Simulation summary

Formula	System	Theory	Remark	Result
low-cristobalite SiO$_{2}$(101) (single-silanol coverage: 4.9 nm⁻²)	band of the Si-O stretch of OH bonded to Si (mixed with the motion of the slab's own bonds; bend of OH bonded to Si; 5 modes per cell) at the reacting site before the step O-Ru(C5H5)* + HCOOH → O-Ru(O2CH)* + CpH (earlier: RuCp2 binds at O-H and loses Cp as CpH), 1.6 nm² cell	PBEsol	such values missed their lab check in r2SCAN+rVV10	harmonic wavenumber (intensity-weighted mean) 902 cm-1
bare Si(001) slab with the (2×1) reconstruction	band of the scissor of AsH2 bonded to Si (one mode per cell) at the reacting site after the step AsH3(g) → AsH2* + H* (at the two atoms of one dimer (bare Si and bare Sn)), 2.4 nm² cell	PBEsol	the product may have lower forms	harmonic wavenumber 921 cm-1
hydroxylated monoclinic HfO$_{2}$($\bar{1}$11) with terminal and bridging OH densities of 2.3 and 2.3 nm⁻² respectively	band of the bend of OH bonded to two Hf (mixed with the bend of CH bonded to two C and Ru; the 2nd highest in wavenumber of 4 such; one mode per cell) at the reacting site after the step O-H* + RuCp2 → O-Ru(C5H5)* + CpH, 1.3 nm² cell	PBEsol	such values missed their lab check in r2SCAN+rVV10; the product may have lower forms	harmonic wavenumber 995 cm-1
clean Ru(0001)	band of the antisymmetric Mo-O stretch of O bonded to Mo and Ru (one mode per cell) at the reacting site before the step MoO2Cl* → MoO2* + Cl* (earlier: MoO2Cl2 dissociates at its bond to Cl), 1.0 nm² cell	PBEsol	such values missed their lab check in r2SCAN+rVV10	harmonic wavenumber 745 cm-1